formula	symmetry	system	theory	remark	result
(1 0 0) tantalum trialuminide surface	I4/mmm	D022 structure, 15.3 Å slab, relaxed in the 1×1 cell, cut between atomic planes 1.92 Å apart, with Ta and Al outermost on both sides, for the Al atom 1.89 Å below the outermost atom	r²SCAN	-	vertical shift from the bulk lattice site (positive towards the vacuum) 0.04 Å; displacement parallel to the surface from the ideal bulk site 0.01 Å; Bader charge 0.61 e; closest Al–Al separation 2.693 Å
F at the W/TiN coincidence phase boundary, (110) plane of W against the N-terminated (111) plane of TiN	-	solute coverage 1 atom per 0.99 nm², 14:13 coincidence cell, 0.8° rotation, TiN strained 0.8% and -2.2%	r²SCAN	not checked against measurements; an idealized interface, with no sites tried inside the TiN	fracture-surface segregation energy of a solute from a substitutional site in bulk W to the TiN fracture surface, negative if bound -6.15 eV
Cl-covered Cu(111) at a coverage of 9.1 Cl atoms/nm², starting from the clean surface	-	cell area 0.66 nm²	r²SCAN+rVV10	this method missed its lab check on level shifts	electronic work function 5.98 eV; ΔΦ relative to the unmodified surface 1.04 eV
unsupported (010) nanosheet comprising 6 cationic layers of orthorhombic Pca21-Hf0.5Zr0.5O2	-	polar c axis, layer-by-layer Hf/Zr ordering, no adsorbates	r²SCAN on r²SCAN+rVV10 geometries	not checked against measurements	γ_surf (mean of both faces) 1.96 J/m2; energy with respect to the bulk monoclinic (P21/c) phase 596.6 meV per cation; relative energy of the parent bulk polymorph, referenced to bulk monoclinic P21/c 54.6 meV per cation; vacuum-level difference ΔE_vac between the two sides (absolute value) 0.00 eV
fcc Cu(111) / Mo-terminated W5Si3-type Mo5Si3(110) junction	-	listed bottom to top, 12:2 surface-cell match, strain ≤ 1.9%, close-packed rows parallel	r²SCAN	this method missed its lab check; an idealized interface	W_ad (Mo5Si3 on Cu) 3.41 J/m2
amorphous SiO2 with 4.1 OH per nm²	-	C atom (in C4H12NSi; bonded to 2 H, N and C; one of 2 alike) of the adsorbed product of the step O-H* + SiH2(NEt2)2 → O-SiH2(NEt2)* + HNEt2, coverage 0.69 per nm²	r²SCAN+rVV10	one small patch, and a learned potential made the glass; the surface is metastable, as it has a lower form; the product may have lower forms	C–H bond length 1.09 Å; C–N bond length 1.48 Å; C-C bond distance 1.52 Å; height above the topmost non-hydrogen atom of the adsorbate-free surface -0.7 Å
SiICH2CHCH2 adsorbed at the Ni-terminated (100) face of δ-Ni2Si, with axes b < a < c	-	-	rev-vdW-DF2	-	net Bader charge of the adsorbate 0.06 e; ΔΦ upon adsorption (1 adsorbate per 1.05 nm²) -0.36 eV; highest unscaled harmonic adsorbate frequency ω_max 3096 1/cm
transition state of the gas-phase reaction HfCpCl3 + Si(OH)(NH2)3 → Hf(OSi(NH2)3)Cl3 + CpH	-	singlet path; second reactant: a molecular model of a silanol on nitride; surface modeled: silicon nitride	ωB97X-D3(BJ)	another of the model's groups binds in the highest saddle, which may lie too low	H···C separation in the nascent bond 1.40 Å; Mayer bond order of the forming H-C bond 0.48